Simulation summary

GaPbIO6 (space group P312); r2SCAN; V/N: 14 A^3/atom